At the r²SCAN level, HgGa4As4S in R3m shows a rms displacement along one axis at 298 K (Hg) of 0.155 Å, a rms displacement along one axis at 298 K (Ga) of 0.097 Å, a rms displacement along one axis at 298 K (As) of 0.091 Å and a rms displacement along one axis at 298 K (S) of 0.112 Å.

At the r²SCAN level, BaPtRuO6 in P312 shows a rms displacement along one axis at 298 K (Ba) of 0.101 Å, a rms displacement along one axis at 298 K (Pt) of 0.075 Å, a rms displacement along one axis at 298 K (Ru) of 0.077 Å and a rms displacement along one axis at 298 K (O) of 0.104 Å.

According to r²SCAN+rVV10, Hg2CdTe2Se in Cmc2_1 has a rms displacement along one axis at 298 K (Hg) of 0.207 Å, a rms displacement along one axis at 298 K (Cd) of 0.166 Å, a rms displacement along one axis at 298 K (Te) of 0.155 Å and a rms displacement along one axis at 298 K (Se) of 0.143 Å.

At the r²SCAN+rVV10 level, Ag2Ga2TeSe3 in C2 shows a rms displacement along one axis at 298 K (Ag) of 0.185 Å, a rms displacement along one axis at 298 K (Ga) of 0.118 Å, a rms displacement along one axis at 298 K (Te) of 0.129 Å and a rms displacement along one axis at 298 K (Se) of 0.127 Å.

According to r²SCAN, TiP2S6 in Fdd2 has a rms displacement along one axis at 298 K (Ti) of 0.133 Å, a rms displacement along one axis at 298 K (P) of 0.133 Å and a rms displacement along one axis at 298 K (S) of 0.153 Å.

According to r²SCAN+rVV10, C2H6KN4O4P in Fdd2 has a rms displacement along one axis at 298 K (K) of 0.149 Å, a rms displacement along one axis at 298 K (C) of 0.116 Å, a rms displacement along one axis at 298 K (P) of 0.111 Å, a rms displacement along one axis at 298 K (O) of 0.138 Å, a rms displacement along one axis at 298 K (N) of 0.136 Å and a rms displacement along one axis at 298 K (H) of 0.178 Å.

According to r²SCAN+rVV10, Se2S in C2 has a rms displacement along one axis at 298 K (Se) of 0.147 Å and a rms displacement along one axis at 298 K (S) of 0.151 Å.

According to r²SCAN+U, MgMo2O4 in Fd-3m has a rms displacement along one axis at 298 K (Mg) of 0.075 Å, a rms displacement along one axis at 298 K (Mo) of 0.065 Å and a rms displacement along one axis at 298 K (O) of 0.077 Å.

At the r²SCAN+U level, Cs3Mo4O4(PO4)3 in P1 shows a rms displacement along one axis at 298 K (Cs) of 0.185 Å, a rms displacement along one axis at 298 K (Mo) of 0.079 Å, a rms displacement along one axis at 298 K (P) of 0.093 Å and a rms displacement along one axis at 298 K (O) of 0.107 Å.

At the r²SCAN+rVV10 level, BSeF in R3m shows a rms displacement along one axis at 298 K (B) of 0.113 Å, a rms displacement along one axis at 298 K (Se) of 0.110 Å and a rms displacement along one axis at 298 K (F) of 0.156 Å.

At the r²SCAN+rVV10 level, Sr2MnGaTe5 in Cmc21 shows a rms displacement along one axis at 298 K (Sr) of 0.134 Å, a rms displacement along one axis at 298 K (Mn) of 0.136 Å, a rms displacement along one axis at 298 K (Ga) of 0.120 Å and a rms displacement along one axis at 298 K (Te) of 0.126 Å.

According to r²SCAN, ZnSiAs2 in R3m has a rms displacement along one axis at 298 K (Zn) of 0.116 Å, a rms displacement along one axis at 298 K (Si) of 0.093 Å and a rms displacement along one axis at 298 K (As) of 0.096 Å.